With transition-state theory on optB88-vdW//r²SCAN+rVV10, we obtain for the reaction O-H* + MoO2Cl2 → O-MoO2Cl* + HCl at a full inhibitor layer of (dimethylamino)trimethylsilane (bound by SiMe3(NMe2) + H* → SiC3H9* + C2H7N; 2.5 per nm²) on low-cristobalite SiO$_2$(101) carrying 4.9 single (non-geminal) silanols per nm² (in-plane cell area 1.63 nm², pressure of the gas 10 Pa) (remark: not checked against measurements; with estimated vibrations) a log10 of the site-normalized net reaction rate in s⁻¹ at 250 °C, with competing channels neglected of -7.1, a log10 of the site-normalized net reaction rate in s⁻¹ at 400 °C, with competing channels neglected of -6.0 and a log10 of the site-normalized net reaction rate in s⁻¹ at 550 °C, with competing channels neglected of -5.2.
With transition-state theory on HSE06-D3(BJ)//r²SCAN+rVV10, we obtain for the reaction C4H4N* + H* → pyrrole at a full inhibitor layer of pyrrole (bound by pyrrole + OH* → C4H4N* + H2O; 2.7 per nm²) on amorphous Al$_2$O$_3$ with 7.2 OH per 100 Å² of surface (slab cell with a surface area of 1.11 nm²) (remark: r2SCAN+rVV10 missed its lab check on layers' densities and losses; one patch of a glass that a learned potential made; the slab has a lower form) a log10 of the site-normalized net reaction rate in s⁻¹ at 150 °C, with competing channels neglected of 6.4, a log10 of the site-normalized net reaction rate in s⁻¹ at 250 °C, with competing channels neglected of 7.7, a log10 of the site-normalized net reaction rate in s⁻¹ at 350 °C, with competing channels neglected of 8.6 and a log10 of the site-normalized net reaction rate in s⁻¹ at 450 °C, with competing channels neglected of 9.2.
With transition-state theory on optB88-vdW//r²SCAN+rVV10, we obtain for the reaction F* + RuO4 → RuO4F* (bound by one of its O in the place of that F) on amorphous Si$_3$N$_4$ surface with 4.3 F atoms and 4.3 NH groups per nm² (in-plane cell area 1.16 nm², pressure of the gas 10 Pa) (remark: r2SCAN+rVV10 missed its lab check on sticking probabilities; a higher saddle may lie on the way; its edge-sharing tetrahedra may be unusually reactive; one patch of a glass that a learned potential made; the product can fall back, so it assumes a further step that takes 1 s; the slab has a lower form; with estimated vibrations) a log10 of the site-normalized net reaction rate in s⁻¹ at 150 °C, with competing channels neglected of -23.1, a log10 of the site-normalized net reaction rate in s⁻¹ at 250 °C, with competing channels neglected of -21.2, a log10 of the site-normalized net reaction rate in s⁻¹ at 350 °C, with competing channels neglected of -19.9 and a log10 of the site-normalized net reaction rate in s⁻¹ at 450 °C, with competing channels neglected of -19.0.
With transition-state theory on HSE06-D3(BJ)//r²SCAN+rVV10, we obtain for the reaction O-H* + HfCp(NMe2)3 → O-Hf(C5H5)(NMe2)2* + HNMe2 (HfCp(NMe2)3 = (cyclopentadienyl)tris(dimethylamido)hafnium) at a full inhibitor layer of hexanethiol (bound by HexSH + OH* → C6H13S* + H2O; 4.2 per nm²) on amorphous HfO$_2$ with 6.7 OH per 100 Å² of surface (in-plane cell area 1.19 nm², pressure of the gas 10 Pa) (remark: not checked against measurements; from a constrained structure, not a true saddle; one patch of a glass that a learned potential made; the final products' energy is unknown; with estimated vibrations) a log10 of the site-normalized net reaction rate in s⁻¹ at 150 °C, with competing channels neglected of -59.0, a log10 of the site-normalized net reaction rate in s⁻¹ at 250 °C, with competing channels neglected of -49.1 and a log10 of the site-normalized net reaction rate in s⁻¹ at 350 °C, with competing channels neglected of -42.4.
Calculations on the reaction Hf(NMe2)4 → C8H23HfN4* + H* (by C-H scission; Hf(NMe2)4 = tetrakis(dimethylamido)hafnium) at a full inhibitor layer of butylphosphonic acid (bound by BuPO3H2 → PC4H10O3* + ½ H2; 5.7 per nm²), less one molecule per cell, on bare Ru(0001) (1.57 nm² cell, gas at 10 Pa) with transition-state theory on rev-vdW-DF2//r²SCAN+rVV10 (remark: not checked against measurements; from a constrained structure, not a true saddle; the final products' energy is unknown; the reference layer relaxed to a lower form; with estimated vibrations) yield a log10 of the site-normalized net reaction rate in s⁻¹ at 150 °C, with competing channels neglected of -54.3, a log10 of the site-normalized net reaction rate in s⁻¹ at 250 °C, with competing channels neglected of -45.2 and a log10 of the site-normalized net reaction rate in s⁻¹ at 350 °C, with competing channels neglected of -39.0.
With transition-state theory on rev-vdW-DF2//r²SCAN+rVV10, we obtain for the reaction Hf(NMe2)4 → C8H23HfN4* + H* (by C-H scission, on the surface's metal atoms; Hf(NMe2)4 = tetrakis(dimethylamido)hafnium) at a full inhibitor layer of acetic acid (bound by AcOH → C2H3O2* + ½ H2; 5.6 per nm²) on bare TiN(100) (1.78 nm² cell, gas at 10 Pa) (remark: not checked against measurements; from a constrained structure, not a true saddle; its electronic state is in doubt; the final products' energy is unknown; with estimated vibrations) a log10 of the site-normalized net reaction rate in s⁻¹ at 150 °C, with competing channels neglected of -40.0, a log10 of the site-normalized net reaction rate in s⁻¹ at 250 °C, with competing channels neglected of -33.8 and a log10 of the site-normalized net reaction rate in s⁻¹ at 350 °C, with competing channels neglected of -29.6.
Calculations on the reaction WCl5 → WCl4* + Cl* on pristine W(110) (in-plane cell area 1.13 nm², pressure of the gas 10 Pa) with transition-state theory on r²SCAN+rVV10 (remark: this method missed its lab check on sticking probabilities; a lower, reacted state exists; an upper limit; no saddle was found) yield a log10 of the site-normalized net reaction rate in s⁻¹ at 150 °C, with competing channels neglected of 4.1, a log10 of the site-normalized net reaction rate in s⁻¹ at 250 °C, with competing channels neglected of 4.1, a log10 of the site-normalized net reaction rate in s⁻¹ at 350 °C, with competing channels neglected of 4.0 and a log10 of the site-normalized net reaction rate in s⁻¹ at 450 °C, with competing channels neglected of 4.0.